Computed values

1. Sc₄Pt₃Ag (space group R-3m), neutral vacancy on the Pt sublattice (14-fold site), 32-atom cell, from the pure elements: WC (remark: doubtful: it includes the strain energy of another functional's geometry) E_form 3.00 eV
2. Ti6C5, (110) film, about 9 Å thick: DFT-LDA vacuum work function 3.03 eV
3. Nb3WAl2C2 (space group P3m1), neutral Al vacancy (next to 6 Al and 6 Nb), 32-atom cell: r²SCAN mean radial displacement of the defect's first coordination shell (positive outward) -0.014 angstrom, maximum host-atom displacement 0.076 angstrom
4. Hf₂TiSnS₈ (space group C2/m): rVV10 lowest optical-branch frequency at the BZ center (negative for an imaginary mode) -57.51 cm^-1